First-principles data

Within HSE06, ordered Ga₀.₈Al₀.₂As₀.₄Sb₀.₆ (Imm2) ((100) plane strained biaxially by +2%, remaining dimensions unchanged) is found to have a calculated minimum vertical band gap of 0.534 eV, an elastic strain energy of 9.165 meV/atom and a direction-averaged in-plane stress σ_ip (positive for tension) of 2.759 GPa.